Simulation summary

Q: What does r²SCAN+rVV10 give for Ta4Nb4CoRu in Cmmm?
A: The net magnetization is 0.11 μ_B/atom.

Q: What does HISS give for HgMn4S2Te3 in R3m (on the lattice of HgZn4S2Te3)?
A: The net magnetization is 2.00 μ_B/atom.

Task: estimate the DFT-PBEsol result for Sr2Ag2CoO2S2 in I4/mmm.
Answer: net magnetization 0.25 μ_B/atom

Task: estimate the r²SCAN+SOC result for Mn3AuN in Pm-3m (remark: not the ground state).
Answer: net magnetization 2.21 μ_B/atom